Simulation summary

Q: What does PBEsol ΔSCF on r²SCAN+rVV10 geometries give for a surface O atom (bonded to 2 Hf, and to S of the adsorbate; accepting an H bond from O; 2.1 Å below the adsorbate-free surface's top heavy atom) beside adsorbed atomic S on non-crystalline HfO2 carrying 6.7 OH per nm² of surface (coverage = 0.84/nm2) (remark: its lab check passed, but had no case like this; one small patch, and a learned potential made the glass; a bond of the surface opens)?
A: The O 1s BE (vs. E_vac of the adsorbate-free surface, one-point calibration to experiment) is 536.16 eV and the ΔBE(O 1s) vs. the substrate peak is 1.64 eV.

Task: estimate the r²SCAN ΔSCF on r²SCAN+rVV10 geometries result for an O atom (in C4H12NO3Si; bonded to H and O; accepting an H bond from O, donating an H bond to O) of the adsorbed product of the step O-SiH2(NHtBu)* + O3 → O-SiH(NHtBu)(OOOH)* (earlier: SiH2(NHtBu)2 binds at O-H and loses NHtBu as tBuNH2) on α-cristobalite SiO2(101) with 4.9 single silanols per nm² (coverage 0.61 per nm²) (remark: its lab check passed, but had no case like this; the product may have lower forms; less sure, as electrons probably drifted into a level that the hole pulls down).
Answer: O 1s BE (vs. E_vac of the adsorbate-free surface, one-point calibration to experiment) 539.46 eV, ΔBE(O 1s) vs. the substrate peak 1.49 eV and final-state component of the O 1s CLS (referenced to the substrate line) -0.25 eV